dried amorphous SiO2, with strained, exposed Si and 1.4 free OH per nm², reaction O-H* + SiMe3(NMe2) → O-SiMe3* + HNMe2 (first ligand exchange), 1.45 nm² surface cell
functional: ωB97M-V//r2SCAN+rVV10
remark: r2SCAN+rVV10 missed its lab check on barriers; one patch of a glass that a learned potential made
apparent barrier referenced to separated reactants: -0.50 eV
reverse activation energy from the adsorbed products: 1.08 eV